LiPdBi (F-43m) by r2SCAN -> formation energy -0.41 eV per atom
Mg2(PO4)Cl (Pna21) by HSE06 -> calculated minimum direct energy gap 6.98 eV
Dy3U2Ru4 (C2/m) by r2SCAN -> bulk modulus B0 106 GPa
ZrIr (Cmcm) by r2SCAN -> modulus of rigidity 70 GPa, Young's modulus E 188 GPa
Y6CrGe2S14 (P1) by r2SCAN+rVV10 -> electron effective mass for density of states calculations 2.36 m0, hole DOS mass 7.17 m0, smallest vertical gap to the next band up among states near the conduction band edge 0.14 eV, minimum directional electron effective mass 1.91 m0, maximum directional electron effective mass 10.41 m0, magnitude of the exchange splitting of the conduction band edge 0.09 eV
zincblende BeSe by HSE06 -> calculated bandgap energy 3.50 eV [experiment: band gap 4.2 eV]
Mn4FeGe (Cmmm) by r2SCAN -> atomic volume 13.3 A^3/atom
Cs2Hg3Se4 (Ibam) by r2SCAN+rVV10 -> E_form of the lowest-energy stoichiometric antisite pair 1.53 eV
TiOF (P4/mmm), (110) surface by r2SCAN -> work function φ 2.85 eV
Zr7GeO16 (P1) by r2SCAN -> calculated density 5.78 g/cc, decomposition energy (negative if stable) 46 meV/atom, cohesive energy per atom 7.18 eV per atom
CuTaS3 (Pnma) by HSE06+D3 -> net spin moment 0.00 μB per atom
Rb3Sn4 (Immm), (001) surface by r2SCAN -> work function φ 1.98 eV
C15b CaMgNi4, (111) surface by RPBE -> O adsorption energy (RPBE) -0.83 eV, RPBE Ead(OH) -1.40 eV, RPBE ΔΔE_ads (O − OH) 0.57 eV
AgCuHgGeS4 (I-4) by r2SCAN -> formation energy -0.34 eV per atom
YSI (Pmmn), (001) surface by r2SCAN+rVV10 -> surface energy 0.10 J/m²
La6P2Se3S (C2/m) by r2SCAN -> formation energy -2.20 eV per atom